DFT results

At the TM level, Co₃Fe₃Si₃Ta₂Ti [Imm2] (remark: doubtful: it includes the strain energy of another functional's geometry) shows a formation energy referenced to the F4̄3m phases of TiFeCoSi and TaFeCoSi of 2.597 meV atom⁻¹.